According to optB88-vdW, Mo2VReS8 [Imm2] (+1.2% biaxial strain in the (010) plane) has a hole mass (harmonic mean over directions) of 0.805 m_e.

At the r²SCAN level, BaCa₂ZnSnSiO₈ [P3, No. 143] (remark: doubtful) shows a hole mass (harmonic mean over directions) of 2.739 m_e.

At the HSE06+D3 level, SiF₄ [C2/c, No. 15] (remark: doubtful: two programs disagree under rVV10) shows a hole mass (harmonic mean over directions) of 7.425 m_e.

According to r²SCAN, Ca3WO6 [P21/c] (-1.2% uniaxial strain along [100]) (remark: doubtful) has a hole mass (harmonic mean over directions) of 4.137 m_e.

According to r²SCAN, Pb₂ZrO₄ [I4/mmm, No. 139] (remark: doubtful) has a hole mass (harmonic mean over directions) of 0.557 m_e.

According to LDA, KInF₃ [R3, No. 146] has a hole mass (harmonic mean over directions) of 1.921 m_e.

At the rMS-RPBEl level, W₂AlInS₈ [C2/m, No. 12] (ordered, space group C2/m, 100% unlike pairs) shows a hole mass (harmonic mean over directions) of 0.422 m_e.

At the LDA level, C₁₈H₁₆Cl₂N₄O₂Se₂ [P1̄, No. 2] shows a hole mass (harmonic mean over directions) of 4.629 m_e.

At the LDA level, a sheet of PbFBr (on the lattice of PbFI) shows a hole mass (harmonic mean over directions) of 0.893 m_e.

At the rVV10 level, C10H10Br4N2Pt [C2/m] (remark: doubtful) shows a hole mass (harmonic mean over directions) of 2.693 m_e.

According to HLE17, CdZn₃S₂Se₂ [Cmm2, No. 35] (at the lattice parameters of PbZn₃S₂Se₂) has a hole mass (harmonic mean over directions) of 0.502 m_e.

At the r²SCAN level, YAl₂BN₄ [P2/m, No. 10] shows a hole mass (harmonic mean over directions) of 0.460 m_e.

According to SCAN, CsAlAsH [P3m1, No. 156] (+0.8% equibiaxial strain in (0001)) has a hole mass (harmonic mean over directions) of 1.069 m_e, an energy relative to the unstrained cell of 0.854 meV/atom and a mean in-plane stress, positive in tension of 0.724 GPa.

At the PBEsol level, Cd₂As₂O₇ [P1̄, No. 2] (at the lattice parameters of Mg₂As₂O₇) shows a hole mass (harmonic mean over directions) of 2.191 m_e and a median energy of the optical transitions of 8.588 eV.

According to PBEsol, KLiMoO₄ [I4̄, No. 82] (remark: doubtful) has a hole mass (harmonic mean over directions) of 5.419 m_e.

At the HSE06+D3 level, C₈H₁₈As₂O₄ [C2/m, No. 12] (remark: doubtful) shows a hole mass (harmonic mean over directions) of 5.253 m_e.

At the PBEsol level, stannite-type CuMn₂InSe₄ [I4̄2m, No. 121] ([110] axis strained by +1%, remaining dimensions unchanged) shows a hole mass (harmonic mean over directions) of 2.716 m_e, a largest spin moment on one atom of 4.022 μB, an energy relative to the unstrained cell of 0.606 meV/atom and a uniaxial stress, positive in tension of 0.827 GPa.

According to r²SCAN, GaAlN₂ [Cm, No. 8] has a hole mass (harmonic mean over directions) of 0.649 m_e.

At the rev-vdW-DF2 level, Sc₂Si₄O₁₁ [P1̄, No. 2] (under uniaxial strain of +1.6% in the [100] direction) (remark: doubtful) shows a hole mass (harmonic mean over directions) of 6.125 m_e.

According to LDA, C₁₆H₆Cl₂N₄ [P2₁/c, No. 14] (at 1 GPa) has a hole mass (harmonic mean over directions) of 1.883 m_e.

At the r²SCAN+rVV10 level, BaRhO6I [P312] (at 10 GPa) (remark: doubtful) shows a hole mass (harmonic mean over directions) of 3.699 m_e.

According to SOGGA, As2S2Se [R-3m] (+1.5% biaxial strain in the (0001) plane, other dimensions held) has a hole mass (harmonic mean over directions) of 0.669 m_e.

At the LAK level, InAl3N2P2 [P3m1] shows a hole mass (harmonic mean over directions) of 0.440 m_e.

At the r²SCAN level, FrKNaP [P3̄m1, No. 164] (remark: doubtful) shows a hole mass (harmonic mean over directions) of 1.298 m_e.

According to r²SCAN, anosovite-type Ta₃N₅ (under uniaxial strain of +3% in the [100] direction) has a hole mass (harmonic mean over directions) of 0.590 m_e, an energy relative to the unstrained cell of 9.767 meV/atom and a uniaxial stress, positive in tension of 8.443 GPa.

According to PBEsol, ZnTe [P6422] (at 6 GPa) has a hole mass (harmonic mean over directions) of 0.186 m_e. Experiment gives ZnTe (F-43m) at ambient pressure a hole mass of 0.65 m_e (298 K).

At the LDA level, Hg₃AsCl₃ [Pm, No. 6] shows a hole mass (harmonic mean over directions) of 0.102 m_e.

At the r²SCAN level, Fr₂PdF₆ [Fm3̄m, No. 225] shows a hole mass (harmonic mean over directions) of 3.605 m_e, a shear modulus (Hill average) of 6.60 GPa, a Young's modulus (Hill average) of 17.64 GPa, an elastic constant C11 of 26.52 GPa and an elastic constant C12 of 13.59 GPa.

At the rev-vdW-DF2 level, Ag2B2S2TeSe [C2] shows a hole mass (harmonic mean over directions) of 0.516 m_e.

At the r²SCAN level, NiAg₂Mn₂O₆ [R3, No. 146] (at 2 GPa) (remark: doubtful) shows a hole mass (harmonic mean over directions) of 4.890 m_e.

According to vdW-DF2, AlO [Imm2, No. 44] (-1% equibiaxial strain in (010)) has a hole mass (harmonic mean over directions) of 1.504 m_e, an energy relative to the unstrained cell of 2.081 meV/atom and a mean in-plane stress, positive in tension of -2.173 GPa.

According to PBEsol, BaTl₂Se₂O₈ [R3̄m, No. 166] (+3.6% [0001]/[112̄0] shear strain) (remark: doubtful) has a hole mass (harmonic mean over directions) of 2.109 m_e.